Simulation summary

KHgS in C2/m, (001) surface plane, 7.1-Å-thick slab by PBEsol -> E_vac − E_CBM 1.94 eV
Ti3Mn8Ga in P3m1, Hf_{Ti} (next to 12 Mn and 4 Ti), 1/9 substitution by vdW-DF-cx -> DOS within ~0.4 eV of E_F 1.156 states/eV per atom
Hg2As3Br in C2/c, Al substituting for Hg, 1 in 12 by HSE06 (remark: doubtful: it includes the strain energy of another functional's geometry) -> substitutional energy -0.34 eV
NbBr2I2 in Immm, Te substituting for I (site 1 of 2), 1 in 16 by rVV10 -> total spin moment m_s of the cell 1 Bohr magnetons, max. atomic spin moment m_s 0.341 Bohr magnetons